DFT (r2SCAN) predicts that Au6SiSn2Sr3 (space group P-3m1, No. 164) has a nearest neighbours (Au–Si) of 2.45 Å, a nearest neighbours (Au–Sn) of 2.72 Å and a nearest neighbours (Sr–Au) of 3.27 Å.